Sn₄P₅N₃ in R3, #146
functional: r2SCAN
remark: doubtful
E_mix (ref. SnN₂ and SnP₂, both Pa3̄): 78.29 meV/atom

Sn₂PN₃ in P2₁, #4
functional: r2SCAN
remark: doubtful: the cell and its end members may not have kept one structure
E_mix (ref. SnN₂ and SnP₂, both Pa3̄): 147.9 meV/atom